Calculated properties

When an O atom (bonded to 3 Ga; 3.21 Å from the defect) at an O vacancy (charge 0; the missing O was bonded to 3 Ga; nearest metals Ga at 1.5 Å, Ga at 1.6 Å, Ga at 2.5 Å, Ga at 3.3 Å and Ga at 3.3 Å) in amorphous Ga2O3 (a-Ga2O3) is calculated with DFT (r2SCAN) (remark: not checked against measurements; a learned potential made the glass; with the core hole its sign may differ), the initial-state O 1s core-level shift (CLS) from the mean O binding energy in the defect-free film is 0.14 eV and the O 1s BE shift (initial state only, same atom, defective minus pristine) is 0.43 eV.
We ran rev-vdW-DF2//PBE0-D3(BJ) on the gas-phase reaction CH3N(CH3)CH2C(CH3)O → CH3C(CH2)O + N(CH3)2 (remark: not checked against measurements) and found that its enthalpy change for the reaction at 298 K is 288.3 kJ/mol.
When InSe monolayer, free-standing, with one top-side Se point vacancy and one Rh atom (at the transition state for passing through) is calculated with r2SCAN+rVV10, the sheet distortion energy (E_dist) is 1.77 eV.
When an In atom (bonded to 6 O at 2.06 to 2.32 Å) in amorphous In2O3 (defect-free, quenched sample 3) is calculated with DFT (r2SCAN) (remark: such values missed their lab check, which had only other elements; a learned potential made the glass), the ¹¹⁵In NMR quadrupolar coupling parameter C_Q is -277 MHz and the electric field gradient asymmetry parameter is 0.41.
We ran r2SCAN+rVV10 on rescaled r2SCAN geometries on S_i in orthorhombic TiSi2 (Fddd) (most stable site, S takes a site of Si and pushes that atom out, S next to 5 Ti and 4 Si, host Si displaced off the lattice sites, S taken from H2S with release of H2) (remark: not checked against measurements) and found that its E_sol (no ZPE) is 2.30 eV and its energy of dissolution (r2SCAN ZPVE included) is 2.20 eV.
When an O atom (bonded to 1 In and 3 Ga; 2.86 Å from the defect) at an O vacancy holding one H (charge +1; as H on metal; the missing O was bonded to 1 In, 1 Ga and 1 Zn; nearest metals Ga at 1.8 Å, Zn at 1.9 Å, In at 2.2 Å, In at 3.5 Å and Ga at 3.5 Å) in amorphous In-Ga-Zn-O (In:Ga:Zn = 2:1:2) is calculated with LAK on r2SCAN geometries (remark: such values missed their lab check; a learned potential made the glass), the ¹⁷O quadrupolar coupling constant C_Q is -1.51 MHz.
When WCl5 adsorbed on a full inhibitor layer of aniline (bound by aniline → C6H6N* + ½ H2; 2.0 per nm²) on bare tungsten(110) (1.48 nm² cell) is calculated with transition-state theory on r2SCAN+rVV10 (remark: not checked against measurements; the inhibitors move aside, over an unknown barrier; with estimated vibrations), the Arrhenius E_des for intact molecular desorption at 400 °C is 4.49 eV, the log10(A_des / s⁻¹) for molecular desorption at 400 °C is 17.6, the lg(k_des/s⁻¹), molecular desorption, T = 250 °C is -25.7, the lg(k_des/s⁻¹), molecular desorption, T = 400 °C is -16.0 and the lg(k_des/s⁻¹), molecular desorption, T = 550 °C is -9.9.
When a C5H5 adsorbate layer on RhAl(110) terminated by both Al and Rh (1.01 nm² cell) is calculated with RPBE//rev-vdW-DF2 (remark: not checked against measurements; a forced packing, past saturation), the average formation energy per adsorbate at a coverage of 5.9 nm⁻², relative to gas-phase CH4 and H2 is 8.39 eV.
When the reactant complex of the gas-phase protolysis MoO2Br2 + (CH3)3CNH2 → MoO2((CH3)3CNH)Br + HBr (singlet) is calculated with ωB97X-D3(BJ), the entropy relative to the separated reactants at 298 K and 1 bar is -180.3 J/(mol K) and the total Hirshfeld charge of the reactant 1 fragment is -0.27 e.
When the etch step (*Si)(*SiH)2SiF + HCl(g) → (*SiH)2SiClF + *SiH (HCl breaking the Si-Si back bond) on H-Si(110) surface with each top Si atom singly terminated (1.25 nm² cell) is calculated with r2SCAN+rVV10, the d(Si–Cl) of the new bond in the product is 2.07 Å and the d(Si–H) of the new bond in the product is 1.50 Å.
When dissociative electron capture by gaseous Zr(OH)4 to form the Zr(OH)3⁻ anion and neutral OH is calculated with B2GP-PLYP-D3(BJ)//ωB97X-D3(BJ) (remark: not checked against measurements), the thermochemical onset at 0 K is 5.12 eV.
When the gas-phase dissociative attachment of an electron to [GaBr3]2 (ionic fragment: GaBr3⁻, neutral fragment: GaBr3) is calculated with B2GP-PLYP-D3(BJ)//ωB97X-D3(BJ) (remark: not checked against measurements), the thermochemical onset at 0 K is -0.93 eV.